Within r2SCAN+U, rhombohedral NiCoO3 (R3, No. 146) is found to have an average volume per atom of 8.8 Å³ per atom. triclinic TeSeO (P1, No. 1) was studied in r2SCAN+rVV10, where its E_form equals -0.53 eV/atom. Within r²SCAN, the (331) surface of MnCoRhSi (F-43m) is found to have a specific surface energy of 2.22 J m⁻². Within an optimally tuned hybrid (PBE-based), α-quartz silicon dioxide is found to have a theoretical optimally tuned hybrid-functional separation between the lowest direct gap and the fundamental gap of 0.30 eV, an optimally tuned short-range exact-exchange fraction of 39.1 % and a spread of the Wannier function used for tuning of 1.24 Å². Within r2SCAN+U, Ru2VO5 (Pm) is found to have a magnetization M of 0.00 μ_B/atom. Within r²SCAN, monoclinic bismuth trioxide (C2/c, No. 15) is found to have a r2SCAN-calculated ε_inf of 5.78. Within r²SCAN, rhombohedral Fe6CN3 (R3, No. 146) (nonmagnetic calculation) is found to have an average volume per atom of 8.5 Å³ per atom. Within r²SCAN, tetragonal LiMnP (P4/nmm, No. 129) is found to have a modulus of rigidity of 43 GPa and a Young's modulus of elasticity of 101 GPa. A (101) slab of tetragonal Cu2IrMoRe2S8 (I-42m, No. 121) was studied in r²SCAN (remark: may be polar), where its specific surface energy equals 1.01 J m⁻². Within r2SCAN+rVV10, a (110) slab of triclinic Cu7Ge8Sb5S24 (P1, No. 1) (remark: perhaps lowered by a distortion) is found to have a specific surface energy of 0.46 J m⁻². rhombohedral Cu2Be2GeO5 (R-3m, No. 166) was studied in r²SCAN (remark: the magnetic order is undecided), where its maximum on-site magnetic moment equals 0.22 μ_B, its saturation magnetisation μ_0M_s equals 0.06 T, its magnitude of the spin polarization at the Fermi level equals 76 % and its energetic preference for ferromagnetism over the lowest-lying alternative ordering equals 0.0 meV per magnetic atom. Within r²SCAN, Nb2CoB2 (P4/mbm) is found to have a maximum on-site magnetic moment of 1.70 μ_B, a saturation magnetisation μ_0M_s of 0.42 T, a magnitude of the spin polarization at the Fermi level of 6 % and an energetic preference for ferromagnetism over the lowest-lying alternative ordering of 18 meV per magnetic atom. Within r²SCAN, tetragonal NiInGe (I41/acd, No. 142) is found to have a theoretical band gap of 0.00 eV. Within r²SCAN, triclinic SrInO2(NO2) (P1, No. 1) is found to have an average volume per atom of 13.9 Å³ per atom. trigonal Ni12Al11Si (P-3m1, No. 164) was studied in r²SCAN, where its average volume per atom equals 11.7 Å³ per atom. Fe8Rh3Pd (Immm) (u: 6.2, double counting: fixed, bands: r2scan, kelvin: 600) was studied in r2SCAN+DMFT at 600 K with U = 6.2 eV and a fixed double counting, where its minimum of the magnetic-ion character at the VBM and at the CBM (DMFT, 0 if gapless or if the gap is set by a wide band) equals 0.00 %. hexagonal Ba4ZnScOsMoO12 (P63mc, No. 186) was studied in r2SCAN+U+rVV10, where its magnetization M equals 0.00 μ_B/atom. Within r2SCAN+U, monoclinic Na2FeRuO6 (P21/c, No. 14) is found to have an E_form of -1.41 eV/atom. tetragonal Mo5B3 (I4/mcm, No. 140) was studied in r²SCAN, where its theoretical band gap equals 0.00 eV. triclinic AsTeO4Br (P-1, No. 2) was studied in r2SCAN+rVV10, where its average volume per atom equals 17.2 Å³ per atom. Within r²SCAN, RuGe2 (C2/m) is found to have a modulus of rigidity of 103 GPa and a Young's modulus of elasticity of 253 GPa. Within PET-MAD, harmonic, on a structure that the potential relaxed and DFT didn't, hexagonal NiRh2Sb3 (P63/mmc, No. 194) is found to have a frequency of the softest zone-centre optic mode with a machine-learning interatomic potential (negative when imaginary) of 46 cm-1, a highest Γ-point phonon frequency without LO-TO splitting (machine-learning potential) of 237 cm-1, a minimum phonon frequency over cell-doubling q-points with a machine-learned interatomic potential (negative values denote imaginary frequencies) of 26 cm-1, a frequency of the most unstable phonon mode with a machine-learned interatomic potential (negative, or 0 if all modes are stable) of 0 cm-1, a MLIP maximum phonon frequency of 243 cm-1 and a first moment of the normalised phonon DOS from a machine-learned potential of 137 cm-1. Within r2SCAN+U, tetragonal Ca2La2Cu3O8 (I4/mmm, No. 139) is found to have an average volume per atom of 12.5 Å³ per atom. Within r2SCAN+rVV10, triclinic Zr3O7 (P-1, No. 2) is found to have a maximum on-site magnetic moment of 0.57 μ_B, a saturation magnetisation μ_0M_s of 0.03 T and an energetic preference for ferromagnetism over the lowest-lying alternative ordering of -12 meV per magnetic atom.